Calculated properties

Zr₆CO (space group P3̄1c), (101̄0) facet, terminated by half a plane of Zr₄O₂ over Zr₄C | r2SCAN | WF: 3.3 eV
spinel trinickel tetrasulfide, (111) facet, terminated by Ni over 3 S | r2SCAN | WF: 5.9 eV
La3Co2Zn2 (space group C2/m), (20-1) surface, ending in half a plane of La over LaZn | r2SCAN | WF: 2.7 eV
CaGa₄ (space group C2/m), (100) facet, terminated by Ga over CaGa₂ | r2SCAN | WF: 3.9 eV
BaPtSi3 (space group I4mm), (001) surface, ending in half a plane of Ba over Si | r2SCAN | WF: 1.9 eV
Zr₂Ru₃Sb₂ (space group R3m), (011̄5) facet, terminated by Ru over Zr and Ru | r2SCAN | WF: 3.9 eV
HfFeGe (space group P6̄2m), (101̄0) facet, terminated by Hf over Ge | r2SCAN | WF: 3.9 eV
Rh5Ga2As (space group Pbam), (010) surface, ending in half a plane of RhAs over Rh | r2SCAN | WF: 4.6 eV
Mg₂Ir₂Ge (space group Immm), (001) facet, terminated by Mg over Ir₂Ge | r2SCAN | WF: 3.0 eV
Ni5Pt2 (space group C2/m), (100) surface, ending in Ni over Ni and Pt | r2SCAN | WF: 4.6 eV
V4Zn5 (space group I4/mmm), (101) surface, ending in half a plane of V2Zn over VZn2 | r2SCAN | WF: 3.9 eV
NiAs-type chromium monotelluride (space group P6₃/mmc), (101̄0) facet, terminated by Te over 2 Cr | r2SCAN | WF: 4.7 eV
Ti2VIn (space group P4/mmm), (001) surface, ending in Ti over V | r2SCAN | WF: 3.5 eV
B2 ScAg (space group Pm-3m), (100) surface, ending in Sc over Ag | r2SCAN | WF: 3.4 eV
lanthanum nickel carbide (LaNiC₂) (space group Amm2), (111) facet, terminated by Ni over La | r2SCAN | WF: 2.6 eV
Ba₇Bi₃O₂ (space group I4/mmm), (103) facet, terminated by Ba over BaO | r2SCAN+rVV10 | WF: 2.2 eV
Y₂Rh₂In (space group Immm), (001) facet, terminated by Y over Rh₂In | r2SCAN | WF: 2.7 eV
Cu12Sb3AsS16 (space group Amm2), (011) surface, ending in Cu6Sb2 over S | r2SCAN | WF: 4.1 eV
Zr₆Rh₇Al₁₆ (space group Fm3̄m), (100) facet, terminated by 4 Al over Zr₄Rh₃ | r2SCAN | WF: 4.0 eV
Sr₂MgPt₄Sn₃ (space group P4̄m2), (100) facet, terminated by SrPt₂Sn₂ over SrMgPt₂Sn | r2SCAN | WF: 3.8 eV
Fe2C (space group Pnnm), (101) surface, ending in Fe over C | r2SCAN | WF: 4.3 eV
SrIr4B4 (space group P42/n), (100) surface, ending in Ir over IrB | r2SCAN | WF: 5.6 eV
LaRu2Ge2 (space group I4/mmm), (001) surface, ending in half a plane of La over Ge | r2SCAN | WF: 2.2 eV
Ca₃RuO₆ (space group R3̄), (101̄1) facet, terminated by CaO over O | r2SCAN | WF: 4.3 eV
SrNiRuO₆ (space group C2), (021) facet, terminated by O over 2 O | r2SCAN+U | WF: 6.4 eV
FeCo₃Ga₂ (space group P4/mmm), (110) facet, terminated by FeCo₃Ga₂ over FeCo₃Ga₂ | r2SCAN | WF: 4.8 eV
BaPtP (space group P2₁3), (100) facet, terminated by P over BaPt | r2SCAN | WF: 3.0 eV
VFe (space group Pm3̄m), (110) facet, terminated by VFe over VFe | r2SCAN | WF: 4.6 eV
LuNb₆Cl₁₈ (space group R3̄), (101̄1) facet, terminated by Cl over 2 Cl | r2SCAN+rVV10 | WF: 5.5 eV
α-Fe₆Ga₅, (111̄) facet, terminated by Fe over half a plane of Ga and Fe | r2SCAN | WF: 4.2 eV
AlIrO₄ (space group Cmmm), (110) facet, terminated by half a plane of O over Al | r2SCAN | WF: 6.9 eV
La2Au (space group Pnma), (101) surface, ending in La over Au | r2SCAN | WF: 2.9 eV